Calculated properties

[r2SCAN+rVV10 on r2SCAN geometries] Si(100)-(2×1) surface with all dimers doubly occupied by Br (one per dimer atom), recoil ejection of SiBr from the surface, outward momentum normal to the surface imparted to the entire SiBr moiety, attached via 3 Si–Si bonds with its Si lying 2.10 Å beneath the topmost atom, 1.18 nm² simulation cell, 0 K (remark: the same calculation in r2SCAN missed its lab check on differences between elements' cohesive energies): neutral SiBr removal energy at frozen geometry = 6.47 eV
[DFT-PBEsol] (101) surface of α-cristobalite SiO2 with 4.9 Q³ silanols/nm², band of the symmetric Al-C stretch of CH3 bonded to Al (mixed with the rock of CH3 bonded to Al; the higher in wavenumber of 2 such; one mode per cell) at the reacting site after the step O-SiMe3* + Al2Me6 → O-Al2Me5* + SiMe4 (earlier: SiMe3(NMe2) binds at O-H and loses NMe2 as HNMe2), slab model with a cell area of 1.6 nm² (remark: such values missed their lab check in r2SCAN+rVV10; the product may have lower forms): band position (harmonic approximation) = 577 cm^-1
[DD-RSH-CAM] cubic Dy2O3, chromium interstitial (remark: a lower state may be missing; this method missed its lab check on levels): full width at half maximum of the emission band at 300 K for hole capture at charge +2 = 0.84 eV
[r2SCAN on HSE06 geometries] monoclinic HfO2 (space group P21/c), Ti on Hf's site next to interstitial Li, charge -1, spin 1, about C1 symmetry, nucleus: Ti with 7 O at 2.09 to 2.38 Å and 1 Li at 2.31 Å, part of the defect and with the most spin: net spin within the atom's Voronoi cell = 1.499 electrons
[rev-vdW-DF2] outward diffusion of F at the Si-terminated TaSi2(10-12) surface, the most weakly bound atom of an adsorbed layer of 4.9 F atoms/nm² (5 per cell), with the others left on the surface, from its most stable site 2.15 to 4.3 Å deep to that up to 2.15 Å deep (remark: not checked against measurements; a host atom moved far off its site; a lower route may have been missed; the saddle leads to a state with a displaced host atom; not the effective barrier, as the route passes a lower minimum that would trap the atom): energy of the saddle point relative to the starting site, without zero-point energy = 0.64 eV
[RPBE//rev-vdW-DF2] reaction Hf(CH3O)(MeCp)* → Hf(CH3O)* + (MeCp)* on Si-terminated HfSi(210) (axes b < c < a) (remark: DFT didn't follow the whole path): activation energy from the adsorbed reactant = 2.31 eV
[harmonic transition-state theory on rev-vdW-DF2] Rh(CH2CHCH2)2(CH2CHCH)* dissociation into Rh(CH2CHCH2)2* and CH2CHCH* on Rh(100) (remark: this method missed its lab check on barriers; the path may not begin at the reactant's pose): log10 of the reverse reaction rate per site in s⁻¹ at unit coverages and 300 °C = 8.2
[DFT-HSE06] diamond-cubic Ge (space group Fd-3m), Hg on Ge's site, at the measured lattice, charge -1, spin 1/2, about Cs symmetry, nucleus: Ge with 3 Ge at 2.42 to 2.45 Å and 1 Hg at 2.51 Å, 4.1 Å from the atom with the most spin, mean of 2 alike (remark: probably depends on the cell's size; sensitive to the k-mesh): net spin within the atom's Voronoi cell = 0.043 electrons, site-projected net spin of s character (PAW sphere) = 0.002 electrons, p-orbital spin population in the atom's PAW sphere = 0.022 electrons, d-projected spin magnetization within the atom's PAW sphere = 0.002 electrons
[r2SCAN molecular dynamics] initially bare TiN(100), then modified (added H: 22.4 per nm²), recoil ejection of NH3 from the surface, kick along the outward normal to the group NH3 as a whole, which has 1 N-Ti bond to the surface and whose N lies 0.64 Å below the highest atom, 0.71 nm² cell at 0 K, one trajectory after a recoil of 1.163 eV (remark: may be off, as the trajectory didn't conserve energy well): magnetization integrated over the atomic spheres of the NH3 at 14.8 fs = 0.00 μ_B, magnetization integrated over the atomic spheres of the NH3 at 34.3 fs = 0.00 μ_B, magnetization integrated over the atomic spheres of the NH3 at 59.8 fs = 0.00 μ_B, magnetization integrated over the atomic spheres of the NH3 at 88.3 fs = 0.00 μ_B, magnetization integrated over the atomic spheres of the NH3 at 119.8 fs = 0.00 μ_B
[PBE0-D3(BJ)//ωB97X-D3(BJ)] the gas-phase protolysis In(CH3)2Cl + HCl → In(CH3)Cl2 + CH4 (remark: the same calculation in ωB97M-V missed its lab check on activation energies): enthalpic barrier at 298 K from infinitely separated reactants along the singlet reaction path = 23.6 kJ/mol
[PBEsol on r2SCAN geometries] a-SiOₓ with x = 1.5 and one extra Ag atom, defect charge 0, ensemble average over cells (remark: not checked against measurements; the glass is a bond-switching model; charge or spin leaves the guest in some cells): energy barrier to migrate 10 Å from the most stable site = 1.07 eV
[LDA on r2SCAN+rVV10 geometries] vacuum-separated Hf0.5Zr0.5O2 (111) slab containing 6 cation layers and constructed from the monoclinic structure (space group P21/c), Hf and Zr alternating plane by plane, bare surfaces, 2 Y on Hf sites and 1 O vacancy per 49 Å² lateral cell, dopants in the middle layers (remark: not checked against measurements): solution energy relative to bixbyite Y2O3 and monoclinic HfO2 = 0.659 eV per Y, absolute change on doping in the vacuum-level difference between the two faces = 0.24 eV
[rev-vdW-DF2] bare m-ZrO2(-111) surface, ordered monolayer of the carboxylic acid C12H25NO2 (R-COOH → RCOO* + H*, R = 11-aminoundecyl, H* on a surface anion), 2.25 molecules per square nanometre, with 1 in the computational cell (remark: this kind of calculation missed its lab check): SAM thickness (uncoated surface's top atom to molecules' top atom, H atoms excluded) = 7.2 Å
[rev-vdW-DF2] inward diffusion of carbon at the Al-terminated (110) face of γ-TiAl, indices of the four-atom cell, 1.5 C atoms/nm², from its most stable site up to 2.15 Å deep to that 2.15 to 5 Å deep (remark: not checked against measurements; a whole plane shifted sideways, so it may depend on the slab's size): effective barrier for the overall process, ZPE not included = 2.49 eV, ZPE correction to the activation energy = -0.04 eV, pre-exp. factor (300 °C) = 1.1e+13 s⁻¹
[r2SCAN on HSE06 geometries] 2H-AlN, pair made of gallium at the aluminum position and zinc at the aluminum position, charge 0, spin 1/2, about Cs symmetry, nucleus: Ga with 4 N at 1.94 to 1.95 Å, part of the defect, 4.9 Å from the atom with the most spin: ⁶⁹Ga quadrupole coupling constant = 4.36 MHz, net spin within the atom's Voronoi cell = 0.004 electrons
[ωB97M-V//r2SCAN+rVV10] OH-terminated amorphous Ta2O5 (4.7 OH/nm²), reaction O-HfCl3* + H2O → O-HfCl2(OH)* + HCl (co-reactant's ligand exchange; following O-H* + HfCl4 → O-HfCl3* + HCl; the grafted Hf is bonded to two O and one OH of the surface), 1.27 nm² simulation cell (remark: r2SCAN+rVV10 missed its lab check on barriers; a lower path may exist; one patch of a glass that a learned potential made; other bonds change too; the barrier may be largely the molecule's release from another site): energy barrier from a local minimum to a saddle point, largest along the path = 1.03 eV, saddle-point energy relative to the separated reactants = 0.07 eV